Computed values

Crystal & Case & Theory & Remark & Result \\
\hline
4H-SiC & P_Si–N_i center, in its lowest form at each charge & hybrid DFT (HSE06) & the pair may not be bound; not checked against measurements & lowest principal value of the force dipole tensor at defect charge q = +2, Fermi level at the top of the valence band (positive when it dilates the crystal) 1.6 eV; intermediate principal component of the defect elastic dipole in charge state +2, Fermi energy at the valence-band maximum, positive for a defect that expands the host 7.5 eV; maximum principal elastic dipole, charge +2, EF − E_VBM = 0 (positive for expansion) 26.2 eV \\
amorphous InGaZnO4 cooled from the melt at 270 K/ps & H on metal at an O vacancy holding one H (charge -1; with two electrons trapped on metals) & DFT (r2SCAN) & such values missed their lab check, which had only other elements; a learned potential made the glass; most sites may ionize in a larger cell; some sites aren't minima in HSE06; some sites include a lasting rearrangement of the glass; most sites are probably less stable than at charge +1 & ⟨abs(C_Q)⟩ of ²H over 3 sites bonded to 2 Zn 0.068 MHz \\
hydrogen interstitial close to the amorphous HfO2/amorphous SiO2 interface & 4.0 Å into the amorphous HfO2 from interface 1, bonded to 1 O at charge +2, bonded to 3 Hf at charge -1 & TASK & one site in one model; its depth differs with its charge; the same calculation in HSE06 missed its lab check & (+1/-1) charge transition level above the a-HfO2 VBM 3.41 eV \\
sapphire (Al2O3) & C_Al–Ca_Al center, charge +1, spin 1/2, about C1 symmetry, nucleus: O with 3 Al at 1.78 to 1.94 Å, 2.2 Å from the atom with the most spin & hybrid DFT (HSE06) & a lower, rearranged state exists & p-projected spin magnetization within the atom's PAW sphere 0.212 electrons \\
amorphous In-Ga-Zn oxide (In:Ga:Zn = 1:4:1) & O atom (of a hydroxyl; neighbours Ga at 1.91 Å (which has 4 O), Zn at 2.19 Å (4 O), In at 2.37 Å (6 O); H at 0.989 Å; 0.99 Å from the defect) at interstitial H (charge +1; as a hydroxyl; nearest metals Ga at 2.3 Å, Zn at 2.3 Å, Ga at 2.4 Å, Ga at 2.5 Å and In at 2.8 Å) & LAK ΔSCF on r2SCAN geometries & a learned potential made the glass; without the cell's charged background, about 0.2 eV higher per unit of positive charge & ΔEB(O 1s) with respect to the pristine-film O average 1.57 eV \\
W replacing Hf near the interface of amorphous HfO2 on a single WS2 layer & 2.8 Å into the amorphous HfO2 from interface 1, at a site bonded to 6 O & TASK & one site in one model; not converged with the cell's size; the same calculation in HSE06 missed its lab check & effective Hubbard correlation energy U of the defect at charge +1 0.86 eV \\
low quartz (SiO2) & Cd_Si defect, charge -1, spin 1/2, about C1 symmetry, nucleus: Si with 4 O at 1.60 to 1.62 Å, 3.51 Å from the atom with the most spin & r2SCAN on HSE06 geometries & the isotropic part lacks core polarization & isotropic part of the ²⁹Si hyperfine tensor 2.52 MHz; ²⁹Si dipolar hyperfine coupling T (A∥ = a_iso + 2T) -0.39 MHz \\
non-crystalline In–Ga–Zn oxide with [In]:[Ga]:[Zn] = 3:1:2 & Zn atom (neighbours O at 1.94, 2.04 and 2.06 Å; H at 1.62 Å; nearest metal In at 3.02 Å; 1.62 Å from the defect) at an O vacancy holding one H (charge -1; as H on metal; the missing O was bonded to 1 In, 1 Ga and 2 Zn; nearest metals Ga at 2.0 Å, Zn at 2.1 Å, Zn at 2.1 Å, In at 2.5 Å and Ga at 3.3 Å) & LAK ΔSCF on r2SCAN geometries & not checked against measurements; a learned potential made the glass; it may ionize in a larger cell; metals trap two of the electrons, and in HSE06 such forms are almost never as stable as charge +1; without the cell's charged background, about 0.2 eV higher per unit of positive charge & ΔEB(Zn 2p) with respect to the pristine-film Zn average 0.09 eV \\